Computed values

Calculations on the Al–C complex (Al<sub>Si</sub>–C<sub>Si</sub>) in 3C-silicon carbide in F-43m (3C polytype, charge 0, spin 1/2, about Cs symmetry, nucleus: C with 1 C at 1.69 Å and 3 Si at 1.92 to 1.93 Å, 2.6 Å from the atom with the most spin) with hybrid DFT (HSE06) yield a principal ¹³C hyperfine value (smallest in size) of 18.8 MHz, a principal ¹³C hyperfine value (middle in size) of 18.9 MHz, a principal ¹³C hyperfine value (largest in size) of 37.8 MHz and a core-polarization part of the isotropic ¹³C hyperfine coupling of -6.45 MHz.